First-principles data

MoReTe$_{4}$ [P-6m2] by PBE (remark: doubtful: it includes the strain energy of another functional's geometry) → E$_{form}$ 0.05 eV per atom
Ta2NbN3 [P-6], +1% biaxial strain in the (10-10) plane, other dimensions held by PBEsol (remark: doubtful) → density of states within about 0.2 eV of the Fermi energy 0.110 states/eV per atom